Simulation summary

r²SCAN+rVV10 run on RuPb2H6 [Fm-3m] finished: theoretical Eg = 1.61 eV
hybrid DFT (HSE06) run on NbS2Br2 [C2/m] finished: theoretical Eg = 2.34 eV
hybrid DFT (HSE06) run on AgAuS [C2/m] finished: theoretical Eg = 1.68 eV
hybrid DFT (HSE06) run on RbNaP2O6 [P1] finished: theoretical Eg = 6.86 eV